LAK on r2SCAN geometries predicts that an O atom (bonded to 2 In and 1 Ga at 1.80 to 2.22 Å) in amorphous indium gallium oxide with an atomic In:Ga ratio of 1:1 (pristine, quenched model 1) (remark: such values missed their lab check; a learned potential made the glass) has a quadrupole coupling C_Q of ¹⁷O of 3.68 MHz.
LAK on r2SCAN geometries gives an O atom (bonded to 1 In, 1 Ga and 1 Zn; 3.61 Å from the defect) at interstitial H (charge +1; as a hydroxyl; nearest metals Ga at 2.3 Å, Zn at 2.4 Å, Ga at 2.8 Å, In at 3.1 Å and Zn at 3.2 Å) in amorphous In-Ga-Zn-O (In:Ga:Zn = 4:2:3) (remark: such values missed their lab check; a learned potential made the glass; the sign means little, as η is near 1) a quadrupole coupling C_Q of ¹⁷O of 4.06 MHz.
r²SCAN gives an O atom (bonded to 1 In and 3 Zn; 3.26 Å from the defect) at an O vacancy holding one H (charge +1; as H on metal; the missing O was bonded to 2 In and 2 Zn; nearest metals Zn at 1.8 Å, Zn at 2.3 Å, In at 2.5 Å, In at 2.6 Å and Zn at 2.8 Å) in amorphous indium zinc oxide with an atomic In:Zn ratio of 1:3 (remark: such values missed their lab check; a learned potential made the glass) a quadrupole coupling C_Q of ¹⁷O of -2.48 MHz and a field-gradient asymmetry η of 0.88.
HSE06 on r2SCAN geometries predicts that an O atom (bonded to 1 In and 3 Zn; 3.46 Å from the defect) at an O vacancy holding two H (charge +2; as one H on metal and a hydroxyl; the missing O was bonded to 2 In and 2 Zn; nearest metals Zn at 1.8 Å, In at 2.1 Å, In at 2.4 Å, Zn at 3.0 Å and Ga at 3.4 Å) in amorphous In-Ga-Zn oxide (In:Ga:Zn = 1:1:2) (remark: such values missed their lab check; a learned potential made the glass) has a quadrupole coupling C_Q of ¹⁷O of 2.43 MHz.
LAK on r2SCAN geometries predicts that an O atom (bonded to 3 In and 1 Ga; 3.61 Å from the defect) at an O vacancy holding one H (charge -1; as H on metal; the missing O was bonded to 4 In; nearest metals In at 1.9 Å, In at 2.0 Å, In at 2.5 Å, In at 2.7 Å and Ga at 3.6 Å) in amorphous InGaZnO4 of low density (5.53 g/cm³) (remark: such values missed their lab check; a learned potential made the glass; metals trap two of the electrons, and in HSE06 such forms are almost never as stable as charge +1; includes a lasting rearrangement of the glass) has a quadrupole coupling C_Q of ¹⁷O of 2.79 MHz.
HSE06 on r2SCAN geometries gives an O atom (bonded to 4 Ga; 2.69 Å from the defect) at interstitial H (charge +1; as a hydroxyl; nearest metals In at 2.4 Å, Ga at 2.5 Å, In at 2.6 Å, Ga at 3.0 Å and Ga at 3.4 Å) in amorphous In-Ga oxide (In:Ga = 1:5) (remark: such values missed their lab check; a learned potential made the glass) a quadrupole coupling C_Q of ¹⁷O of -3.42 MHz.
LAK on r2SCAN geometries gives an O atom (bonded to 3 In and 1 Zn; 3.78 Å from the defect) at interstitial H (charge -1; as H on metal; nearest metals In at 1.8 Å, In at 2.0 Å, In at 2.9 Å, In at 2.9 Å and In at 3.0 Å) in amorphous In-Zn oxide (In:Zn = 1:1) (remark: such values missed their lab check; a learned potential made the glass; usually not the lowest form at this charge) a quadrupole coupling C_Q of ¹⁷O of 2.12 MHz.
r2SCAN with semicore states predicts that an O atom (bonded to 4 In at 2.10 to 2.37 Å) in amorphous In-Ga-Zn-O (In:Ga:Zn = 10:1:1) (pristine, quenched model 1) (remark: such values missed their lab check; a learned potential made the glass) has a quadrupole coupling C_Q of ¹⁷O of 1.33 MHz.